First-principles data

## Mg + Te system (two neutral atoms in free space), lowest of the calculated electronic states
scalar-relativistic r²SCAN results
HOMO eigenvalue at an interatomic distance of 0.6 Å: -2.87 eV
HOMO eigenvalue at an interatomic distance of 0.7 Å: -5.19 eV
HOMO eigenvalue at an interatomic distance of 0.8 Å: -6.05 eV
HOMO eigenvalue at an interatomic distance of 0.9 Å: -6.17 eV
HOMO eigenvalue at an interatomic distance of 1 Å: -6.22 eV
HOMO eigenvalue at an interatomic distance of 1.1 Å: -6.20 eV

## an isolated pair of neutral Ta and W atoms, lowest electronic state found
scalar-relativistic r²SCAN results
HOMO eigenvalue at an interatomic distance of 1 Å: -2.79 eV
HOMO eigenvalue at an interatomic distance of 1.1 Å: -2.88 eV
HOMO eigenvalue at an interatomic distance of 1.2 Å: -3.01 eV
HOMO eigenvalue at an interatomic distance of 1.3 Å: -3.21 eV
HOMO eigenvalue at an interatomic distance of 1.4 Å: -3.50 eV
HOMO eigenvalue at an interatomic distance of 1.5 Å: -3.86 eV

## Mg + Bi system (two neutral atoms in free space), lowest of the calculated electronic states
scalar-relativistic r²SCAN results
HOMO eigenvalue at an interatomic distance of 0.6 Å: -2.56 eV
HOMO eigenvalue at an interatomic distance of 0.7 Å: -3.69 eV
HOMO eigenvalue at an interatomic distance of 0.8 Å: -6.21 eV
HOMO eigenvalue at an interatomic distance of 0.9 Å: -6.49 eV
HOMO eigenvalue at an interatomic distance of 1 Å: -6.30 eV
HOMO eigenvalue at an interatomic distance of 1.1 Å: -5.93 eV

## Pt + Au system (two neutral atoms in free space), lowest of the calculated electronic states
scalar-relativistic r²SCAN results
HOMO eigenvalue at an interatomic distance of 1.6 Å: -4.62 eV
HOMO eigenvalue at an interatomic distance of 1.8 Å: -4.93 eV
HOMO eigenvalue at an interatomic distance of 2 Å: -5.17 eV
HOMO eigenvalue at an interatomic distance of 2.2 Å: -5.26 eV
HOMO eigenvalue at an interatomic distance of 2.4 Å: -5.24 eV

## an isolated pair of neutral Al and Ga atoms, lowest electronic state found
scalar-relativistic r²SCAN results
HOMO eigenvalue at an interatomic distance of 1.1 Å: -5.44 eV
HOMO eigenvalue at an interatomic distance of 1.2 Å: -5.48 eV
HOMO eigenvalue at an interatomic distance of 1.3 Å: -5.53 eV
HOMO eigenvalue at an interatomic distance of 1.4 Å: -5.58 eV
HOMO eigenvalue at an interatomic distance of 1.5 Å: -5.66 eV
HOMO eigenvalue at an interatomic distance of 1.6 Å: -5.60 eV

## an isolated pair of neutral K and Zn atoms, lowest electronic state found
scalar-relativistic r²SCAN results
HOMO eigenvalue at an interatomic distance of 0.5 Å: -3.47 eV
HOMO eigenvalue at an interatomic distance of 0.6 Å: -3.05 eV
HOMO eigenvalue at an interatomic distance of 0.7 Å: -2.60 eV
HOMO eigenvalue at an interatomic distance of 0.8 Å: -2.53 eV
HOMO eigenvalue at an interatomic distance of 0.9 Å: -2.55 eV
HOMO eigenvalue at an interatomic distance of 1 Å: -2.56 eV

## an isolated pair of neutral Mg and Pd atoms, lowest electronic state found
scalar-relativistic r²SCAN results
HOMO eigenvalue at an interatomic distance of 0.2 Å: -5.45 eV
HOMO eigenvalue at an interatomic distance of 0.25 Å: -5.28 eV
HOMO eigenvalue at an interatomic distance of 0.3 Å: -5.14 eV
HOMO eigenvalue at an interatomic distance of 0.35 Å: -4.98 eV
HOMO eigenvalue at an interatomic distance of 0.4 Å: -4.69 eV
HOMO eigenvalue at an interatomic distance of 0.45 Å: -4.62 eV

## K + Te system (two neutral atoms in free space), lowest of the calculated electronic states
scalar-relativistic r²SCAN results
HOMO eigenvalue at an interatomic distance of 2 Å: -3.78 eV
HOMO eigenvalue at an interatomic distance of 2.2 Å: -4.50 eV
HOMO eigenvalue at an interatomic distance of 2.4 Å: -4.28 eV
HOMO eigenvalue at an interatomic distance of 2.6 Å: -4.09 eV

## an isolated pair of neutral Sn and Os atoms, lowest electronic state found
scalar-relativistic r²SCAN results
HOMO eigenvalue at an interatomic distance of 1.5 Å: -4.58 eV
HOMO eigenvalue at an interatomic distance of 1.6 Å: -4.79 eV
HOMO eigenvalue at an interatomic distance of 1.8 Å: -4.70 eV
HOMO eigenvalue at an interatomic distance of 2 Å: -4.75 eV
HOMO eigenvalue at an interatomic distance of 2.2 Å: -4.56 eV

## P + Ru system (two neutral atoms in free space), lowest of the calculated electronic states
scalar-relativistic r²SCAN results
HOMO eigenvalue at an interatomic distance of 1.1 Å: -3.25 eV
HOMO eigenvalue at an interatomic distance of 1.2 Å: -3.69 eV
HOMO eigenvalue at an interatomic distance of 1.3 Å: -4.02 eV
HOMO eigenvalue at an interatomic distance of 1.4 Å: -4.06 eV
HOMO eigenvalue at an interatomic distance of 1.5 Å: -3.91 eV
HOMO eigenvalue at an interatomic distance of 1.6 Å: -3.85 eV

## Kr + Sb system (two neutral atoms in free space), lowest of the calculated electronic states
scalar-relativistic r²SCAN results
HOMO eigenvalue at an interatomic distance of 1.3 Å: -3.26 eV
HOMO eigenvalue at an interatomic distance of 1.4 Å: -3.29 eV
HOMO eigenvalue at an interatomic distance of 1.5 Å: -3.33 eV
HOMO eigenvalue at an interatomic distance of 1.6 Å: -3.38 eV
HOMO eigenvalue at an interatomic distance of 1.8 Å: -3.51 eV
HOMO eigenvalue at an interatomic distance of 2 Å: -3.63 eV

## an isolated pair of neutral O and Se atoms, lowest electronic state found
scalar-relativistic r²SCAN results
HOMO eigenvalue at an interatomic distance of 1 Å: -4.33 eV
HOMO eigenvalue at an interatomic distance of 1.1 Å: -4.60 eV
HOMO eigenvalue at an interatomic distance of 1.2 Å: -4.92 eV
HOMO eigenvalue at an interatomic distance of 1.3 Å: -5.28 eV
HOMO eigenvalue at an interatomic distance of 1.4 Å: -5.65 eV
HOMO eigenvalue at an interatomic distance of 1.5 Å: -6.01 eV

## S + Ru system (two neutral atoms in free space), lowest of the calculated electronic states
scalar-relativistic r²SCAN results
HOMO eigenvalue at an interatomic distance of 0.6 Å: -5.41 eV
HOMO eigenvalue at an interatomic distance of 0.7 Å: -5.16 eV
HOMO eigenvalue at an interatomic distance of 0.8 Å: -4.79 eV
HOMO eigenvalue at an interatomic distance of 0.9 Å: -4.75 eV
HOMO eigenvalue at an interatomic distance of 1 Å: -4.32 eV
HOMO eigenvalue at an interatomic distance of 1.1 Å: -4.10 eV

## O + F system (two neutral atoms in free space), lowest of the calculated electronic states
scalar-relativistic r²SCAN results
remark: the basis may hold a barely bound electron too tightly
HOMO eigenvalue at an interatomic distance of 0.7 Å: -0.91 eV

## an isolated pair of neutral Be and Nb atoms, lowest electronic state found
scalar-relativistic r²SCAN results
HOMO eigenvalue at an interatomic distance of 0.8 Å: -3.69 eV
HOMO eigenvalue at an interatomic distance of 0.9 Å: -3.76 eV
HOMO eigenvalue at an interatomic distance of 1 Å: -3.89 eV
HOMO eigenvalue at an interatomic distance of 1.1 Å: -4.05 eV
HOMO eigenvalue at an interatomic distance of 1.2 Å: -4.24 eV
HOMO eigenvalue at an interatomic distance of 1.3 Å: -4.44 eV

## an isolated pair of neutral V and Mn atoms, lowest electronic state found
scalar-relativistic r²SCAN results
HOMO eigenvalue at an interatomic distance of 0.5 Å: -3.96 eV
HOMO eigenvalue at an interatomic distance of 0.6 Å: -4.05 eV
HOMO eigenvalue at an interatomic distance of 0.7 Å: -4.28 eV
HOMO eigenvalue at an interatomic distance of 0.8 Å: -4.11 eV
HOMO eigenvalue at an interatomic distance of 0.9 Å: -4.00 eV
HOMO eigenvalue at an interatomic distance of 1 Å: -3.95 eV